crystal, space group, functional, calculated smallest direct gap [eV]
CdHgS2, P3m1, HSE12s, 1.241